Computed values

MACE-MPA-0 (machine-learned potential) predicts that tetragonal SrLa2AlO (P4/mmm) has a ΔEf of -1.31 eV per atom. DFT (LDA) predicts that monoclinic SrOF (C2/m) (remark: doubtful: it includes the strain energy of another functional's geometry) has a ΔEf of -3.25 eV per atom. PET-OMat-S (machine-learned potential) gives rhombohedral Zn3C (R-3m) a ΔEf of 0.75 eV per atom. r²SCAN+SOC gives rhombohedral Ga5N3Sb2 (R3m) (remark: doubtful: it includes the strain energy of another functional's geometry) a ΔEf of -0.20 eV per atom. hybrid DFT (HSE06) predicts that orthorhombic CaIrPd (Imma) (remark: doubtful: it includes the strain energy of another functional's geometry) has a ΔEf of -0.57 eV per atom. LAK predicts that tetragonal Ti2Pd3Ag (P4mm) has a ΔEf of -0.40 eV per atom. PET-OMat-S (machine-learned potential) predicts that La3Fe6SiGe2 (C2/m) has a ΔEf of -0.30 eV per atom. DFT (LDA) gives tetragonal ordered Ge0.5Si0.5O2 (I-4) (remark: doubtful: it includes the strain energy of another functional's geometry) a ΔEf of -2.41 eV per atom.